Relaxed structures from a DFT study of Zn on Al's site at the Al core of the 30° Shockley partial in AlP (F-43m)

They can include metastable forms and reference structures, such as a clean host or a free molecule. Learned potentials proposed many of the starting structures, and made any amorphous part.

The defect in the dipole's cell (Al287P288Zn, charge -1), relaxed in r2SCAN:
576
Lattice="20.7067 -18.9869 0.9243 19.6401 18.9869 -0.847 0 0 15.4947" pbc="T T T"
P 12.069 9.083 -0.364
Al 27.741 9.868 -0.306
P 16.599 5.923 -0.2
P 23.321 5.912 -0.172
Al 18.842 6.704 -0.169
Al 25.551 6.697 -0.227
P 18.815 9.074 -0.182
P 25.518 9.068 -0.229
Al 14.32 9.867 -0.247
Al 21.053 9.859 -0.178
P 14.346 12.242 -0.223
Al 23.286 13.017 -0.173
Al 23.39 3.541 -0.117
Al 16.667 3.556 -0.134
P 21.055 12.23 -0.143
Al 16.595 13.03 -0.15
P 16.66 15.402 -0.063
P 23.309 15.388 -0.099
Al 14.695 0.401 0.038
Al 21.28 0.381 0.026
Al 18.909 16.209 -0.042
P 12.532 -0.445 0.127
Al 25.946 -2.764 0.215
Al 12.558 -2.822 0.273
P 28.295 -6.705 0.369
Al 10.362 -6.081 0.448
P 30.561 -3.472 0.36
Al 30.538 -5.868 0.457
P 10.396 -3.755 0.453
P 8.101 -6.762 0.571
Al 5.883 -2.795 0.683
Al 32.83 -2.721 0.792
P 5.933 -0.412 0.816
Al 3.775 0.428 0.922
P 39.811 -0.405 1.026
Al 37.59 0.399 1.089
P 33.005 -0.366 1.178
P 4.089 2.78 1.16
Al 6.362 3.555 1.225
P 6.422 5.925 1.325
Al 33.316 3.616 1.416
P 33.354 5.979 1.455
Al 8.68 6.689 1.499
P 9.254 -0.593 1.613
P 11.03 2.714 1.609
P 31.088 2.921 1.57
P 13.215 5.918 1.648
Al 28.885 6.758 1.597
P 28.868 9.118 1.614
Al 10.942 9.9 1.551
Al 13.27 3.547 1.721
P 26.673 5.924 1.704
Al 15.463 6.706 1.725
P 15.449 9.079 1.702
Al 24.404 9.854 1.716
P 24.397 12.224 1.747
P 29.005 -0.419 1.848
P 17.796 2.76 1.823
P 24.511 2.755 1.824
Al 20.033 3.544 1.834
Al 26.733 3.549 1.758
P 19.966 5.914 1.775
Al 22.201 6.699 1.764
P 22.171 9.07 1.755
Al 17.694 9.865 1.753
P 17.709 12.237 1.788
Al 19.949 13.029 1.804
Al 24.646 0.384 1.934
P 20.002 15.401 1.888
Al 22.238 16.207 1.865
P 15.72 -0.4 2.028
P 22.422 -0.409 1.966
Al 11.36 0.385 1.982
Al 17.943 0.393 1.98
P 18.094 -16.214 2.129
Al 20.327 -15.411 2.092
P 20.327 -3.563 2.103
Al 15.855 -2.772 2.134
Al 22.563 -2.779 2.108
P 20.393 -13.041 2.169
Al 22.636 -12.251 2.178
Al 15.943 -12.235 2.227
P 15.944 -9.867 2.25
P 22.655 -9.88 2.199
Al 18.183 -9.089 2.213
Al 24.898 -9.1 2.246
P 18.153 -6.716 2.189
P 24.891 -6.724 2.217
Al 20.393 -5.937 2.179
P 13.634 -3.573 2.231
P 27.095 -3.56 2.191
Al 29.334 -2.734 2.227
Al 31.064 0.645 2.17
Al 13.68 -5.947 2.27
Al 27.133 -5.932 2.284
Al 9.226 -2.899 2.304
P 29.414 -9.91 2.38
Al 11.469 -9.111 2.376
P 11.456 -6.748 2.409
P 31.669 -6.696 2.425
Al 6.983 -5.981 2.518
Al 33.927 -5.936 2.628
P 6.999 -3.615 2.57
Al 7.243 0.398 2.625
P 33.983 -3.563 2.713
Al 36.251 -2.779 2.805
P 2.749 -0.406 2.87
Al 0.537 0.408 2.925
P 36.467 -0.413 3.003
Al 34.245 0.367 3.102
P 7.543 2.718 3.147
P 34.394 2.758 3.318
Al 32.241 6.745 3.412
Al 9.824 3.464 3.481
Al 30.033 3.678 3.542
P 9.819 5.858 3.464
P 29.992 6.029 3.529
P 12.067 9.081 3.512
Al 12.062 6.694 3.563
Al 25.555 6.709 3.644
P 25.525 9.08 3.643
Al 14.316 9.87 3.628
Al 27.752 9.882 3.565
P 14.406 2.753 3.697
P 27.854 2.758 3.686
Al 16.656 3.543 3.744
P 16.594 5.914 3.676
P 23.326 5.917 3.699
Al 18.838 6.7 3.706
P 18.817 9.073 3.691
Al 21.056 9.862 3.696
P 14.338 12.247 3.653
P 21.067 12.236 3.73
Al 16.587 13.031 3.727
Al 23.302 13.029 3.7
Al 27.963 0.369 3.819
P 21.163 2.756 3.779
Al 23.39 3.545 3.754
P 16.644 15.402 3.818
P 23.358 15.406 3.772
Al 18.891 16.206 3.835
P 19.084 -0.403 3.908
P 25.74 -0.408 3.901
Al 14.54 0.391 3.932
Al 21.304 0.386 3.892
P 21.434 -16.209 4.023
Al 23.681 -15.411 4.028
Al 19.206 -2.773 4.033
P 12.278 -0.41 4.047
Al 16.976 -15.418 4.08
P 17.043 -13.043 4.149
P 23.754 -13.048 4.114
Al 19.28 -12.244 4.119
P 19.294 -9.874 4.145
P 21.509 -6.724 4.122
Al 17.043 -5.94 4.135
Al 23.749 -5.944 4.147
P 16.98 -3.567 4.064
P 23.697 -3.568 4.065
Al 25.935 -2.771 4.098
Al 25.997 -12.251 4.176
P 26.043 -9.877 4.192
Al 14.828 -9.095 4.199
Al 21.548 -9.104 4.158
P 14.809 -6.726 4.189
P 28.298 -6.699 4.244
P 30.574 -3.461 4.229
Al 12.495 -2.777 4.152
P 12.599 -9.885 4.281
Al 28.285 -9.088 4.292
Al 10.309 -5.921 4.33
Al 30.541 -5.862 4.329
P 10.258 -3.512 4.342
P 8.095 -6.737 4.444
Al 5.958 -2.79 4.551
P 6.227 -0.415 4.642
Al 32.865 -2.749 4.655
Al 3.96 0.399 4.769
Al 31.126 0.644 4.763
P 39.749 -0.407 4.91
Al 37.534 0.402 4.978
P 4.119 2.765 5.028
P 33.195 -0.428 5.07
Al 6.379 3.547 5.082
P 6.427 5.92 5.188
Al 33.338 3.621 5.282
P 33.36 5.982 5.332
Al 8.68 6.69 5.366
Al 10.938 9.901 5.424
P 10.984 2.684 5.508
P 31.129 2.901 5.455
P 13.203 5.9 5.525
Al 28.88 6.766 5.48
P 28.867 9.124 5.49
Al 13.245 3.522 5.605
Al 26.725 3.554 5.609
P 19.968 5.914 5.648
P 26.669 5.928 5.574
Al 15.455 6.697 5.598
Al 22.203 6.698 5.637
P 15.445 9.071 5.573
P 22.17 9.068 5.629
Al 17.691 9.86 5.625
Al 24.403 9.85 5.59
P 24.393 12.219 5.626
P 17.802 2.759 5.694
P 24.504 2.757 5.694
Al 20.038 3.544 5.707
P 17.71 12.233 5.658
Al 19.95 13.028 5.673
Al 22.243 16.211 5.723
P 15.739 -0.407 5.838
P 22.402 -0.409 5.849
P 29.184 -0.356 5.752
Al 17.957 0.392 5.823
Al 24.618 0.386 5.819
P 20.007 15.401 5.751
P 18.081 -16.214 6.003
Al 20.316 -15.4 5.967
P 20.391 -13.036 6.046
Al 22.632 -12.215 6.044
P 20.321 -3.558 5.978
Al 15.857 -2.778 5.99
Al 22.557 -2.779 5.986
Al 15.947 -12.23 6.103
P 15.939 -9.864 6.125
P 22.657 -9.874 6.076
Al 18.186 -9.098 6.109
Al 24.873 -9.102 6.112
P 18.158 -6.719 6.068
P 24.896 -6.718 6.094
Al 13.685 -5.954 6.127
Al 20.402 -5.936 6.075
P 13.637 -3.582 6.062
P 27.12 -3.539 6.061
Al 29.362 -2.699 6.099
Al 11.236 0.374 6.066
Al 11.47 -9.116 6.219
P 11.459 -6.754 6.214
Al 27.135 -5.919 6.157
P 29.41 -9.909 6.253
P 31.666 -6.695 6.298
Al 6.979 -5.991 6.404
Al 9.197 -2.894 6.406
Al 33.923 -5.934 6.511
P 6.976 -3.63 6.483
P 33.972 -3.562 6.61
Al 36.238 -2.772 6.69
P 2.773 -0.399 6.672
Al 7.118 0.421 6.714
Al 0.554 0.41 6.753
P 36.429 -0.404 6.916
Al 34.207 0.414 7.037
P 7.504 2.755 7.043
P 9.206 -0.584 7.084
P 34.395 2.784 7.203
P 9.81 5.872 7.339
Al 32.235 6.756 7.284
Al 9.799 3.484 7.369
Al 30.011 3.635 7.392
P 29.999 5.998 7.394
Al 12.058 6.697 7.436
P 12.066 9.083 7.383
Al 27.743 9.868 7.441
P 16.6 5.923 7.548
Al 25.552 6.698 7.521
P 25.519 9.068 7.518
Al 14.318 9.866 7.5
P 14.346 12.241 7.524
Al 27.987 0.417 7.637
P 14.43 2.757 7.566
P 27.825 2.782 7.55
Al 23.39 3.542 7.63
Al 16.668 3.555 7.613
P 23.321 5.913 7.575
Al 18.842 6.704 7.579
P 18.816 9.074 7.565
Al 21.054 9.859 7.569
P 21.055 12.23 7.604
Al 16.594 13.03 7.597
Al 23.286 13.017 7.574
P 23.309 15.388 7.648
P 25.77 -0.395 7.748
P 21.16 2.753 7.656
P 16.66 15.401 7.685
Al 18.909 16.209 7.705
P 19.051 -0.401 7.791
Al 14.695 0.401 7.785
Al 21.281 0.383 7.773
P 21.439 -16.209 7.886
Al 23.685 -15.401 7.891
P 16.963 -3.56 7.94
P 23.713 -3.556 7.934
Al 19.196 -2.773 7.906
P 12.532 -0.446 7.874
Al 16.98 -15.415 7.96
P 17.042 -13.048 8.024
P 23.749 -13.037 7.979
Al 25.996 -12.257 8.044
Al 19.269 -12.218 7.988
P 19.295 -9.877 8.014
Zn 21.533 -9.09 8.011
P 21.517 -6.718 7.988
Al 17.035 -5.938 8.002
Al 23.726 -5.936 8.01
Al 12.559 -2.822 8.02
Al 25.947 -2.759 7.962
P 26.029 -9.882 8.064
Al 14.822 -9.091 8.073
P 14.795 -6.717 8.066
P 28.293 -6.705 8.116
P 30.561 -3.473 8.107
P 12.582 -9.861 8.158
Al 28.272 -9.094 8.166
Al 10.363 -6.082 8.196
Al 30.535 -5.868 8.204
P 10.397 -3.755 8.2
P 8.102 -6.762 8.318
Al 5.883 -2.794 8.43
Al 32.829 -2.722 8.54
P 5.932 -0.411 8.563
Al 3.775 0.432 8.669
P 39.811 -0.405 8.773
Al 37.59 0.399 8.836
P 33.005 -0.367 8.926
P 4.087 2.784 8.908
Al 6.36 3.558 8.972
P 6.418 5.927 9.072
Al 33.315 3.615 9.163
P 33.352 5.978 9.203
Al 8.676 6.69 9.246
P 31.087 2.92 9.317
Al 28.886 6.758 9.345
Al 10.938 9.9 9.298
P 9.254 -0.594 9.36
P 11.029 2.714 9.355
P 13.215 5.918 9.394
P 15.449 9.078 9.448
P 28.869 9.118 9.363
Al 13.269 3.547 9.468
Al 26.734 3.55 9.506
P 19.966 5.915 9.523
P 26.674 5.925 9.452
Al 15.463 6.706 9.472
Al 22.202 6.699 9.512
P 22.171 9.07 9.502
Al 17.694 9.864 9.5
Al 24.404 9.854 9.463
P 17.709 12.237 9.535
P 24.397 12.224 9.494
P 29.005 -0.419 9.595
P 17.796 2.76 9.571
P 24.512 2.757 9.572
Al 20.033 3.544 9.582
Al 19.949 13.029 9.551
P 20.002 15.401 9.635
Al 22.238 16.207 9.612
P 22.423 -0.407 9.713
Al 11.36 0.385 9.728
Al 17.944 0.393 9.728
Al 24.647 0.385 9.68
Al 20.327 -15.402 9.836
Al 22.561 -2.778 9.848
P 15.721 -0.401 9.775
P 18.095 -16.215 9.875
P 20.396 -13.038 9.909
Al 22.637 -12.222 9.929
P 22.659 -9.881 9.948
Al 18.185 -9.1 9.925
P 18.159 -6.72 9.934
Al 20.403 -5.935 9.89
P 20.324 -3.556 9.854
P 27.096 -3.56 9.937
Al 15.856 -2.773 9.879
Al 31.064 0.644 9.917
Al 15.941 -12.234 9.968
P 15.938 -9.867 10.002
Al 24.873 -9.109 9.996
P 24.888 -6.728 9.957
Al 13.682 -5.948 10.015
Al 27.125 -5.934 10.028
P 13.636 -3.573 9.978
Al 29.333 -2.734 9.974
P 29.408 -9.909 10.127
Al 11.471 -9.112 10.124
Al 9.226 -2.899 10.051
P 11.457 -6.748 10.157
P 31.668 -6.697 10.171
Al 6.984 -5.981 10.265
P 6.999 -3.615 10.316
Al 33.926 -5.936 10.375
Al 7.243 0.398 10.371
P 33.983 -3.564 10.46
Al 36.251 -2.779 10.552
P 2.749 -0.406 10.616
P 36.467 -0.413 10.75
Al 0.537 0.408 10.672
Al 34.245 0.367 10.849
P 7.544 2.718 10.893
P 34.394 2.758 11.065
Al 9.824 3.464 11.227
P 9.819 5.858 11.21
Al 32.241 6.745 11.159
Al 30.033 3.678 11.289
P 29.993 6.029 11.277
Al 12.062 6.694 11.31
P 12.067 9.081 11.258
Al 27.752 9.882 11.312
P 14.405 2.753 11.444
P 27.854 2.757 11.434
P 16.594 5.914 11.423
P 23.326 5.917 11.447
Al 25.555 6.709 11.392
P 18.817 9.073 11.438
P 25.526 9.08 11.39
Al 14.316 9.87 11.374
Al 21.056 9.862 11.443
P 14.338 12.247 11.4
Al 23.302 13.029 11.447
P 21.163 2.756 11.527
Al 16.656 3.543 11.491
Al 23.39 3.545 11.501
Al 18.838 6.7 11.453
P 21.067 12.236 11.477
Al 16.587 13.031 11.474
P 23.358 15.406 11.519
P 25.739 -0.408 11.648
Al 21.303 0.386 11.638
Al 27.962 0.368 11.566
P 16.644 15.402 11.566
Al 18.891 16.206 11.582
P 19.084 -0.402 11.659
Al 14.54 0.391 11.679
P 21.434 -16.209 11.767
Al 16.976 -15.419 11.823
Al 23.681 -15.411 11.78
P 16.98 -3.566 11.812
P 23.697 -3.569 11.809
Al 19.206 -2.772 11.778
Al 25.935 -2.772 11.841
P 12.278 -0.41 11.794
P 17.043 -13.043 11.893
P 23.754 -13.048 11.864
Al 25.997 -12.252 11.926
Al 19.28 -12.244 11.85
P 19.294 -9.874 11.88
P 26.043 -9.877 11.942
Al 14.828 -9.095 11.944
Al 21.548 -9.105 11.859
P 14.809 -6.726 11.937
P 21.51 -6.724 11.856
Al 17.043 -5.94 11.866
Al 23.749 -5.944 11.878
Al 12.495 -2.777 11.898
P 12.6 -9.885 12.033
Al 28.285 -9.089 12.044
P 28.298 -6.7 11.988
P 30.574 -3.461 11.977
Al 10.309 -5.921 12.077
Al 30.541 -5.862 12.076
P 10.258 -3.512 12.089
P 8.095 -6.737 12.191
Al 5.958 -2.791 12.298
Al 32.865 -2.749 12.402
P 6.228 -0.416 12.389
Al 3.961 0.395 12.516
Al 31.126 0.644 12.511
P 39.749 -0.406 12.657
Al 37.534 0.401 12.725
P 33.195 -0.427 12.818
P 4.122 2.761 12.775
Al 6.382 3.543 12.83
P 6.431 5.917 12.935
Al 33.339 3.622 13.028
P 33.362 5.983 13.079
Al 8.684 6.688 13.114
P 31.13 2.902 13.203
Al 28.88 6.766 13.227
P 28.866 9.124 13.238
Al 10.942 9.901 13.172
P 10.985 2.684 13.255
P 13.203 5.9 13.272
P 26.669 5.928 13.322
Al 15.455 6.697 13.345
P 15.446 9.071 13.319
Al 24.402 9.85 13.337
P 17.801 2.76 13.443
P 24.503 2.756 13.442
Al 13.245 3.522 13.352
Al 26.724 3.553 13.357
P 19.967 5.914 13.395
Al 22.203 6.698 13.384
P 22.17 9.068 13.376
Al 17.692 9.86 13.372
P 17.71 12.233 13.405
P 24.392 12.219 13.373
Al 19.95 13.028 13.42
P 29.183 -0.356 13.499
Al 20.037 3.544 13.454
P 20.007 15.401 13.498
Al 22.243 16.21 13.47
P 15.738 -0.407 13.586
P 22.401 -0.412 13.597
Al 17.956 0.393 13.571
Al 24.618 0.384 13.565
P 18.08 -16.213 13.749
Al 20.316 -15.409 13.711
P 20.323 -3.564 13.73
Al 15.855 -2.777 13.735
Al 22.558 -2.781 13.728
P 20.389 -13.039 13.786
Al 15.949 -12.232 13.844
Al 22.632 -12.243 13.794
P 22.655 -9.873 13.825
Al 18.184 -9.088 13.82
P 18.152 -6.716 13.814
P 24.899 -6.715 13.834
Al 20.391 -5.938 13.787
P 13.636 -3.581 13.81
P 27.119 -3.539 13.808
Al 29.363 -2.699 13.847
Al 11.236 0.374 13.813
P 15.946 -9.864 13.876
Al 24.901 -9.093 13.864
Al 13.684 -5.953 13.872
Al 27.143 -5.918 13.902
P 29.415 -9.911 14.001
Al 11.469 -9.116 13.967
P 11.458 -6.753 13.962
P 31.666 -6.695 14.045
Al 6.978 -5.992 14.152
P 6.976 -3.631 14.23
Al 9.197 -2.894 14.153
Al 33.923 -5.934 14.258
P 33.972 -3.561 14.357
Al 36.239 -2.772 14.437
P 2.773 -0.4 14.419
Al 0.554 0.407 14.5
Al 7.119 0.419 14.462
P 36.429 -0.403 14.663
P 9.206 -0.585 14.831
Al 34.208 0.416 14.784
P 7.506 2.753 14.79
P 34.398 2.788 14.951
Al 32.236 6.756 15.031
Al 9.801 3.482 15.116
Al 30.01 3.634 15.139
P 9.813 5.87 15.087
P 29.999 5.998 15.141
Al 12.06 6.697 15.184
P 14.43 2.757 15.314
P 27.825 2.78 15.297
Al 27.985 0.414 15.384
P 21.16 2.752 15.403
P 19.051 -0.403 15.538
P 25.766 -0.4 15.495
P 21.439 -16.21 15.633
Al 23.688 -15.413 15.638
Al 16.984 -15.413 15.707
P 23.755 -13.044 15.726
Al 19.28 -12.247 15.734
P 21.515 -6.718 15.736
Al 17.029 -5.933 15.75
P 16.961 -3.559 15.688
P 23.706 -3.563 15.682
Al 19.193 -2.774 15.654
P 17.045 -13.039 15.771
Al 26.006 -12.265 15.792
P 19.294 -9.875 15.76
P 26.037 -9.886 15.812
Al 14.822 -9.088 15.82
Al 21.536 -9.093 15.758
P 14.792 -6.716 15.814
Al 23.757 -5.937 15.759
P 12.584 -9.861 15.905
Al 28.284 -9.094 15.914
